{"formula": "polar orthorhombic (Pca21) HfO2 with Sc on 12.5% of the cation sites and compensating vacancies on 3.12% of the O sites", "case": "(111) film at +2% biaxial strain, one quasi-random Hf28Sc4O62 cell, uniform polarization reversal with the polar and spacer layers swapping roles", "xc": "LDA", "remark": "not checked against measurements", "ferroelectric switching barrier [meV per formula unit]": 47.1, "relative energy of the reversed state (initial state = 0, dopants not redistributed) [meV per formula unit]": 31.2, "spontaneous polarisation along c, taken as half the switched charge [μC cm⁻²]": 44.9}
{"formula": "wurtzite-type AlN with indium substituted on 8.33% and lutetium on 8.33% of the cation sites", "case": "fully relaxed, one Al40In4Lu4N48 SQS, lowest unconstrained polarization switching pathway found for 48 f.u.", "xc": "HSE06 on r2SCAN+rVV10 geometries", "remark": "not checked against measurements", "ferroelectric switching barrier [meV per formula unit]": 82.5}
{"formula": "wurtzite-type AlN with zinc substituted on 16.7% and hafnium on 16.7% of the cation sites", "case": "(0001) film biaxially strained by +3%, one Al32Zn8Hf8N48 SQS, P reversal in 48 f.u., lowest path found, path unconstrained", "xc": "GGA-PBEsol", "remark": "not checked against measurements", "ferroelectric switching barrier [meV per formula unit]": 54.6}
{"formula": "wurtzite Al0.75Sc0.25N with O on 6.25% of the anion sites and compensating vacancies on 2.08% of the cation sites", "case": "(0001) film at -2% biaxial strain, one quasi-random Al35Sc12N45O3 cell, uniform polarization reversal through the layered hexagonal structure", "xc": "r2SCAN+rVV10", "remark": "not checked against measurements", "ferroelectric switching barrier [meV per formula unit]": 427.3, "relative energy of the reversed state (initial state = 0, dopants not redistributed) [meV per formula unit]": 11.1}
{"formula": "wurtzite GaN with Lu on 33.3% of the cation sites", "case": "(0001) film at +2% biaxial strain, one quasi-random Ga32Lu16N48 cell, uniform polarization reversal through the layered hexagonal structure", "xc": "HSE06 on r2SCAN+rVV10 geometries", "remark": "not checked against measurements", "ferroelectric switching barrier [meV per formula unit]": 270.6}
{"formula": "wurtzite-type AlN with calcium substituted on 16.7% and hafnium on 16.7% of the cation sites", "case": "(0001) film, +1% biaxial strain, Al32Ca8Hf8N48 SQS cell, homogeneous polarization switching via the h-BN-like structure", "xc": "HSE06 on r2SCAN+rVV10 geometries", "remark": "not checked against measurements", "ferroelectric switching barrier [meV per formula unit]": 257.4}
{"formula": "wurtzite Zn0.67Mg0.33O with In on 4.17% of the cation sites and compensating vacancies on 2.08% of the cation sites", "case": "stress-free, one quasi-random Zn29Mg16In2O48 cell, lowest unconstrained path found for polarization reversal in 48 formula units", "xc": "r2SCAN+rVV10", "remark": "not checked against measurements", "ferroelectric switching barrier [meV per formula unit]": 24.8}
{"formula": "polar Pca2₁ phase of HfO2 with 6.25 cat.% Ca and 12.5 cat.% Ta", "case": "σ = 0, Hf26Ta4Ca2O64 SQS (one configuration), homogeneous P reversal through P4_2/nmc", "xc": "LDA", "remark": "not checked against measurements", "ferroelectric switching barrier [meV per formula unit]": 62.8, "relative energy of the reversed state (initial state = 0, dopants not redistributed) [meV per formula unit]": -13.4, "spontaneous polarisation along c, taken as half the switched charge [μC cm⁻²]": 56.3}
{"formula": "polar Pca2₁ phase of HfO2 with 3.12 cat.% Ca and 3.12 cat.% Mo", "case": "σ = 0, Hf30CaMoO64 SQS (one configuration), homogeneous P reversal through P4_2/nmc", "xc": "r²SCAN", "remark": "not checked against measurements", "ferroelectric switching barrier [meV per formula unit]": 56.7, "relative energy of the reversed state (initial state = 0, dopants not redistributed) [meV per formula unit]": -4.2, "spontaneous polarisation along c, taken as half the switched charge [μC cm⁻²]": 50.8}
{"formula": "polar orthorhombic (Pca21) HfO2 with La on 6.25% of the cation sites, compensating vacancies on 1.56% of the O sites and uncompensated vacancies on 1.56% of the O sites", "case": "stress-free, one quasi-random Hf30La2O62 cell, uniform polarization reversal with the polar and spacer layers swapping roles", "xc": "r2SCAN+rVV10", "remark": "not checked against measurements; an electronic state is unsure", "ferroelectric switching barrier [meV per formula unit]": 82.6, "relative energy of the reversed state (initial state = 0, dopants not redistributed) [meV per formula unit]": 28.7}
{"formula": "polar Pca2₁ phase of HfO2 with 6.25 cat.% Y and 6.25 cat.% V", "case": "zero stress, single Hf28Y2V2O64 SQS cell, homogeneous polarization switching with polar and spacer layers interchanged", "xc": "r2SCAN+rVV10", "remark": "not checked against measurements; another path to the same state is lower", "ferroelectric switching barrier [meV per formula unit]": 51.7}
{"formula": "polar orthorhombic (Pca21) HfO2 with Y on 6.25% of the cation sites and compensating vacancies on 1.56% of the O sites", "case": "(001) film at -3% biaxial strain, one quasi-random Hf30Y2O63 cell, uniform polarization reversal through the tetragonal structure", "xc": "HSE06 on r2SCAN+rVV10 geometries", "remark": "not checked against measurements", "ferroelectric switching barrier [meV per formula unit]": 61.2}
{"formula": "polar orthorhombic (Pca21) HfO2 with Mg on 6.25% of the cation sites and W on 6.25% of the cation sites", "case": "stress-free, one quasi-random Hf28Mg2W2O64 cell, uniform polarization reversal with the polar and spacer layers swapping roles", "xc": "r²SCAN", "remark": "not checked against measurements", "ferroelectric switching barrier [meV per formula unit]": 41.8, "relative energy of the reversed state (initial state = 0, dopants not redistributed) [meV per formula unit]": 4.3, "spontaneous polarisation along c, taken as half the switched charge [μC cm⁻²]": 51.0}
{"formula": "wurtzite-type AlN with indium substituted on 4.17% and yttrium on 4.17% of the cation sites", "case": "fully relaxed, one Al44In2Y2N48 SQS, lowest unconstrained polarization switching pathway found for 48 f.u.", "xc": "r²SCAN", "remark": "not checked against measurements", "ferroelectric switching barrier [meV per formula unit]": 78.6}
{"formula": "wurtzite-type GaN with lithium substituted on 4.17% and tantalum on 4.17% of the cation sites", "case": "fully relaxed, one Ga44Li2Ta2N48 SQS, lowest unconstrained polarization switching pathway found for 48 f.u.", "xc": "GGA-PBEsol", "remark": "not checked against measurements", "ferroelectric switching barrier [meV per formula unit]": 99.2}
{"formula": "polar orthorhombic (Pca21) ZrO2 with Sr on 3.12% of the cation sites and Nb on 6.25% of the cation sites", "case": "stress-free, one quasi-random Zr29Nb2SrO64 cell, uniform polarization reversal with the polar and spacer layers swapping roles", "xc": "HSE06 on r2SCAN+rVV10 geometries", "remark": "not checked against measurements", "ferroelectric switching barrier [meV per formula unit]": 31.0}
{"formula": "polar Pca2₁ phase of ZrO2 with 6.25 cat.% Mg and 12.5 cat.% Nb", "case": "σ = 0, Zr26Nb4Mg2O64 SQS (one configuration), homogeneous P reversal through P4_2/nmc", "xc": "GGA-PBEsol", "remark": "not checked against measurements", "ferroelectric switching barrier [meV per formula unit]": 33.0, "relative energy of the reversed state (initial state = 0, dopants not redistributed) [meV per formula unit]": -6.7, "spontaneous polarisation along c, taken as half the switched charge [μC cm⁻²]": 53.3}
{"formula": "polar Pca2₁ phase of Hf0.5Zr0.5O2 with 6.25 cat.% Sr and 12.5 cat.% Nb", "case": "fully relaxed, one Hf13Zr13Nb4Sr2O64 SQS, lowest unconstrained polarization switching pathway found for 32 f.u.", "xc": "GGA-PBEsol", "remark": "not checked against measurements; its saddle is one of uniform reversal", "ferroelectric switching barrier [meV per formula unit]": 26.4}
{"formula": "polar orthorhombic Hf0.5Zr0.5O2 (space group 29) with cation-site Lu at 6.25% and compensating O vacancies on 1.56% of the O sublattice", "case": "(001) film, 0% biaxial strain, Hf15Zr15Lu2O63 SQS cell, homogeneous polarization switching via the tetragonal phase", "xc": "r2SCAN+rVV10", "remark": "not checked against measurements", "ferroelectric switching barrier [meV per formula unit]": 46.9, "relative energy of the reversed state (initial state = 0, dopants not redistributed) [meV per formula unit]": 10.9, "spontaneous polarisation along c, taken as half the switched charge [μC cm⁻²]": 49.4}
{"formula": "polar orthorhombic (Pca21) ZrO2 with Sr on 3.12% of the cation sites and Mo on 3.12% of the cation sites", "case": "stress-free, one quasi-random Zr30SrMoO64 cell, uniform polarization reversal with oxygen crossing the cation planes, through Pbcm", "xc": "LDA", "remark": "not checked against measurements", "ferroelectric switching barrier [meV per formula unit]": 123.4, "relative energy of the reversed state (initial state = 0, dopants not redistributed) [meV per formula unit]": 0.5, "spontaneous polarisation along c, taken as half the switched charge [μC cm⁻²]": 66.4}
{"formula": "polar orthorhombic HfO2 doped with 3.12% Sr (cation-site basis) with both compensating (1.56%) and uncompensated (3.12%) vacancies on the O sites", "case": "cell relaxed to zero stress, single Hf31SrO61 SQS, all units switched together through Pbcm, oxygen penetrating the cation planes", "xc": "r2SCAN+rVV10", "remark": "not checked against measurements", "ferroelectric switching barrier [meV per formula unit]": 158.5, "relative energy of the reversed state (initial state = 0, dopants not redistributed) [meV per formula unit]": 13.8, "spontaneous polarisation along c, taken as half the switched charge [μC cm⁻²]": 65.8}
{"formula": "polar Pca2₁ phase of Hf0.5Zr0.5O2 with 12.5 cat.% La and 6.25 cat.% Mo", "case": "cell relaxed to zero stress, single Hf13Zr13La4Mo2O64 SQS, all units switched together through Pbcm, oxygen penetrating the cation planes", "xc": "LDA", "remark": "not checked against measurements", "ferroelectric switching barrier [meV per formula unit]": 147.8, "relative energy of the reversed state (initial state = 0, dopants not redistributed) [meV per formula unit]": 4.2, "spontaneous polarisation along c, taken as half the switched charge [μC cm⁻²]": 74.8}
{"formula": "polar orthorhombic (Pca21) HfO2 with In on 6.25% of the cation sites and compensating vacancies on 1.56% of the O sites", "case": "(111) film at -2% biaxial strain, one quasi-random Hf30In2O63 cell, uniform polarization reversal through the tetragonal structure", "xc": "HSE06 on r2SCAN+rVV10 geometries", "remark": "not checked against measurements; the tetragonal structure is distorted", "ferroelectric switching barrier [meV per formula unit]": 35.1}
{"formula": "polar orthorhombic Hf0.5Zr0.5O2 (space group 29) with cation-site Sr at 3.12% and compensating O vacancies on 1.56% of the O sublattice", "case": "Zr16Hf15SrO63 SQS (one configuration), (111) film strained biaxially by -3%, collective polarization reversal, anions crossing the cation planes, Pbcm-mediated", "xc": "LDA", "remark": "not checked against measurements", "ferroelectric switching barrier [meV per formula unit]": 115.2, "relative energy of the reversed state (initial state = 0, dopants not redistributed) [meV per formula unit]": -2.1, "spontaneous polarisation along c, taken as half the switched charge [μC cm⁻²]": 62.6}